wurtzite GaN, B–Be defect pair (B_Ga–Be_Ga), charge 0, spin 1/2, about Cs symmetry, nucleus: Ga with 4 N at 1.94 to 1.98 Å, 4.02 Å from the atom with the most spin, mean of 2 alike by PBEsol on HSE06 geometries -> e²qQ/h for ⁶⁹Ga -8.69 MHz, atomic spin population (Voronoi partitioning) 0.006 electrons